## NaInW2O8 in P2/c
r²SCAN+rVV10 results
mass density: 7.22 g cm⁻³
formation energy ΔEcp relative to the most competing phases: -40 meV atom⁻¹
cohesive energy of the solid: 5.90 eV per atom
measured: density = 7.13 g/cm³

## YZnGe in P63/mmc
r²SCAN results
mass density: 6.24 g cm⁻³
formation energy ΔEcp relative to the most competing phases: -68 meV atom⁻¹
cohesive energy of the solid: 3.93 eV per atom
DOS at EF: 0.18 per eV per atom

## Sc3TaN4 in P63/mmc
r²SCAN results
mass density: 7.02 g cm⁻³
formation energy ΔEcp relative to the most competing phases: 6 meV atom⁻¹
cohesive energy of the solid: 6.92 eV per atom
DOS at EF: 0.06 per eV per atom

## potassium trifluoromethoxide in P21/c
r²SCAN+rVV10 results
mass density: 2.60 g cm⁻³
formation energy ΔEcp relative to the most competing phases: 0 meV atom⁻¹
cohesive energy of the solid: 4.54 eV per atom

## Sc7Ga2Te2 in Imm2
GGA-PBEsol results
mass density: 4.87 g cm⁻³
formation energy ΔEcp relative to the most competing phases: 22 meV atom⁻¹
DOS at EF: 0.92 per eV per atom

## ScNiBiO in P4/nmm
r²SCAN results
mass density: 7.94 g cm⁻³
formation energy ΔEcp relative to the most competing phases: 206 meV atom⁻¹
cohesive energy of the solid: 5.03 eV per atom
DOS at EF: 0.56 per eV per atom

## Li2Mg7 in Fmmm, ISPIN = 1
r²SCAN results
mass density: 1.59 g cm⁻³
cohesive energy of the solid: 1.71 eV per atom
DOS at EF: 0.277 per eV per atom

## RbScBr3 in P63/mmc
r²SCAN+rVV10 results
mass density: 3.98 g cm⁻³
formation energy ΔEcp relative to the most competing phases: 9 meV atom⁻¹
cohesive energy of the solid: 3.78 eV per atom
DOS at EF: 0.13 per eV per atom

## Nb8Al16C20F in R-3m, ISPIN = 1
r²SCAN results
mass density: 4.71 g cm⁻³
cohesive energy of the solid: 6.13 eV per atom
DOS at EF: 0.154 per eV per atom

## TiV6Mo3 in P21/m
r²SCAN results
mass density: 7.44 g cm⁻³
formation energy ΔEcp relative to the most competing phases: 29 meV atom⁻¹
cohesive energy of the solid: 5.03 eV per atom
DOS at EF: 1.03 per eV per atom

## TaSbO5 in C2/c
r²SCAN results
mass density: 7.46 g cm⁻³
formation energy ΔEcp relative to the most competing phases: 13 meV atom⁻¹
cohesive energy of the solid: 5.79 eV per atom

## Ho8NiCu8Pb7 in Cm, ISPIN = 1
r²SCAN results
mass density: 10.77 g cm⁻³
DOS at EF: 0.374 per eV per atom

## Ce2Ni2Zn in Immm
r²SCAN results
mass density: 8.24 g cm⁻³
formation energy ΔEcp relative to the most competing phases: 72 meV atom⁻¹
cohesive energy of the solid: 4.06 eV per atom
DOS at EF: 1.27 per eV per atom

## Ba3SnO5 in Amm2
r²SCAN results
mass density: 6.37 g cm⁻³
formation energy ΔEcp relative to the most competing phases: 9 meV atom⁻¹
cohesive energy of the solid: 5.23 eV per atom

## Pt7Sb in Fm-3m
r²SCAN results
mass density: 19.40 g cm⁻³
formation energy ΔEcp relative to the most competing phases: 34 meV atom⁻¹
cohesive energy of the solid: 5.39 eV per atom
DOS at EF: 1.17 per eV per atom

## NiAu3O6 in Cmmm
r²SCAN results
mass density: 9.56 g cm⁻³
formation energy ΔEcp relative to the most competing phases: 251 meV atom⁻¹
cohesive energy of the solid: 3.33 eV per atom
DOS at EF: 0.29 per eV per atom

## InCrCl6 in C2
r²SCAN+rVV10 results
mass density: 3.24 g cm⁻³
formation energy ΔEcp relative to the most competing phases: 8 meV atom⁻¹
cohesive energy of the solid: 3.30 eV per atom

## CaYCuAs2 in P63mc
r²SCAN results
mass density: 5.20 g cm⁻³
formation energy ΔEcp relative to the most competing phases: 25 meV atom⁻¹
cohesive energy of the solid: 4.44 eV per atom
DOS at EF: 0.02 per eV per atom

## TmFe4Si2 in Pnnm
r²SCAN results
mass density: 7.64 g cm⁻³
formation energy ΔEcp relative to the most competing phases: 12 meV atom⁻¹
DOS at EF: 0.41 per eV per atom

## CaRh2O4 in Pnma
r²SCAN+rVV10 results
mass density: 6.86 g cm⁻³
formation energy ΔEcp relative to the most competing phases: -53 meV atom⁻¹
cohesive energy of the solid: 5.32 eV per atom

## RbCuO2 in Cmcm
r²SCAN+U results
mass density: 3.87 g cm⁻³
formation energy ΔEcp relative to the most competing phases: -32 meV atom⁻¹

## Ag2HgGeTeSe3 in P1
r²SCAN+rVV10 results
mass density: 6.67 g cm⁻³
formation energy ΔEcp relative to the most competing phases: 20 meV atom⁻¹
cohesive energy of the solid: 2.91 eV per atom

## InGaAsP in R3m
r²SCAN results
mass density: 4.97 g cm⁻³
formation energy ΔEcp relative to the most competing phases: 43 meV atom⁻¹
cohesive energy of the solid: 3.28 eV per atom

## face-centered cubic praseodymium, ISPIN = 1
r²SCAN results
mass density: 6.38 g cm⁻³
DOS at EF: 1.377 per eV per atom
measured: Pr (β, fcc, Fm-3m): density = 6.805 g/cm³ (calculated from cell dimensions)

## Cs2WSe4 in Pnma
r²SCAN+rVV10 results
mass density: 5.03 g cm⁻³
formation energy ΔEcp relative to the most competing phases: -96 meV atom⁻¹
cohesive energy of the solid: 4.01 eV per atom

## Dy2InTe in Cmcm
r²SCAN results
mass density: 8.30 g cm⁻³
formation energy ΔEcp relative to the most competing phases: -26 meV atom⁻¹
DOS at EF: 0.46 per eV per atom

## AcBiO3 in P21/c
r²SCAN+rVV10 results
mass density: 9.49 g cm⁻³
formation energy ΔEcp relative to the most competing phases: 25 meV atom⁻¹
cohesive energy of the solid: 5.52 eV per atom

## In12Ga4Ir2O15 in Pnn2
r²SCAN results
mass density: 7.54 g cm⁻³
formation energy ΔEcp relative to the most competing phases: -13 meV atom⁻¹
cohesive energy of the solid: 4.49 eV per atom

## Ca3NBr3 in P21/m
r²SCAN results
mass density: 3.56 g cm⁻³
formation energy ΔEcp relative to the most competing phases: 27 meV atom⁻¹
cohesive energy of the solid: 4.05 eV per atom

## Rh3S8 in R-3
r²SCAN results
mass density: 5.11 g cm⁻³
formation energy ΔEcp relative to the most competing phases: -27 meV atom⁻¹
cohesive energy of the solid: 4.12 eV per atom
DOS at EF: 0.41 per eV per atom

## BaHgO2 in R-3m
r²SCAN+rVV10 results
mass density: 6.57 g cm⁻³
formation energy ΔEcp relative to the most competing phases: -127 meV atom⁻¹
cohesive energy of the solid: 3.96 eV per atom

## V2InN in P63/mmc
r²SCAN results
mass density: 7.03 g cm⁻³
formation energy ΔEcp relative to the most competing phases: 89 meV atom⁻¹
cohesive energy of the solid: 4.86 eV per atom
DOS at EF: 0.25 per eV per atom